We ran rev-vdW-DF2 on Fe5Pt4Ni [P4/mmm] (+1.5% uniaxial strain along [001]) and found that its density of states within about 0.2 eV of the Fermi level is 0.678 states/eV per atom, its spin polarisation near the Fermi level is -39.46 % and its largest spin moment on one atom is 2.798 μB.

We ran DFT-HSE06 on Ca2Ni3As [R-3m, rhombohedral] and found that its density of states within about 0.2 eV of the Fermi level is 0.371 states/eV per atom.

When YRu2Hg3 [P6/mmm, hexagonal] is calculated with DFT-PBEsol, the density of states within about 0.2 eV of the Fermi level is 0.969 states/eV per atom, the spin polarisation near the Fermi level is -2.95 % and the largest spin moment on one atom is 0.729 μB.

When SnSe3 [P4/nmm] is calculated with MS2, the density of states within about 0.2 eV of the Fermi level is 0.294 states/eV per atom.